CaLaPt2Si4 (Amm2, orthorhombic) was studied in optB88-vdW, where its computed bandgap energy equals 0.00 eV.
Ba2GaTaO6 (Fm-3m, cubic) was studied in HSE06@PBE, where its computed bandgap energy equals 5.80 eV.